First-principles data

Compound, Symmetry, Theory, Remark, Highest Γ-point phonon frequency [cm⁻¹]
SrLaCuTe3, #11, PBEsol, without LO-TO splitting, 156
WCo2Al, P4/mmm, EAM (force field), without LO-TO splitting, 288
SrB2C2, #140, PET-OMAD-S (machine-learned potential), without LO-TO splitting, 1272
Y3PtZn3Si2, #189, PET-OMAD-S (machine-learned potential), without LO-TO splitting, 306